crystal	symmetry	system	functional	remark	net spin on the atom (in its Voronoi cell) [electrons]	net s spin on the atom (in its PAW sphere) [electrons]	net p spin on the atom (in its PAW sphere) [electrons]	net d spin on the atom (in its PAW sphere) [electrons]	net f spin on the atom (in its PAW sphere) [electrons]
monoclinic HfO2	P21/c	Rh on Hf's site, charge +2, spin 3/2, about C1 symmetry, nucleus: Rh with 6 O at 1.85 to 2.13 Å, part of the defect and with the most spin	hybrid DFT (HSE06)	a lower, rearranged state exists	1.141	0.003	-0.001	1.132	0.001